DFT results

We ran PBE on Cs2LiLuCl6 in Fm-3m (remark: without LO-TO splitting) and found that its top zone-centre optical mode is 269 cm⁻¹.